{"formula": "rock-salt GaN co-doped with 4.17 at.% Mg and 4.17 at.% Si (cation basis)", "case": "unstressed, disorder represented by a single Ga44Mg2Si2N48 quasirandom cell", "xc": "HSE06 on r²SCAN+rVV10 geometries", "remark": "not checked against measurements", "ΔE_VBM with respect to the wurtzite phase (aligned at anion sites) [eV]": 0.12, "E_CBM − E_CBM(wurtzite), aligned at the anions [eV]": -1.20}
{"formula": "InGaZnO4 in a low-density amorphous state at 5.24 g/cm³", "case": "O atom (bonded to 1 In and 2 Ga; 2.91 Å from the defect) at interstitial H (charge -1; as H on metal; nearest metals Ga at 1.6 Å, Zn at 1.7 Å, In at 3.3 Å, Ga at 3.4 Å and In at 3.4 Å)", "xc": "r2SCAN", "remark": "not checked against measurements; a learned potential made the glass; usually not the lowest form at this charge; without the cell's charged background, about 0.2 eV higher per unit of positive charge; with the core hole its sign may differ", "initial-state oxygen 1s core-electron binding energy minus its mean value in the film without defects [eV]": 0.39, "initial-state O 1s core-level binding energy shift relative to the same atom in the defect-free structure [eV]": -0.01}
{"formula": "one F atom replacing one O atom in amorphous In-Ga-Zn oxide (In:Ga:Zn atomic ratio 5:1:3)", "case": "original O-site coordination: 1 Ga + 3 In at 1.88, 2.16, 2.18 and 2.23 Å, respectively", "xc": "HSE06", "remark": "a learned potential made the glass; not checked against measurements; one site in one model; includes a lasting rearrangement of the glass", "E_CBM - E(+/-) [eV]": -0.94}
{"formula": "Hf-site Mg in O-enriched Mo(110)/m-HfO2(010)/Mo(110) (+5.6 O/nm²)", "case": "3.2 angstrom from the electrode's outer atomic plane at interface no. 1, inside monoclinic HfO2, bonding partners 7 O, 9.4×10¹³ per square centimetre", "xc": "HSE06", "remark": "one site in one model; a hybrid's energy for a metal is a doubtful reference; not checked against measurements", "formation energy at the electrode's Fermi level (against hcp Mg and hcp Hf) [eV]": 2.35}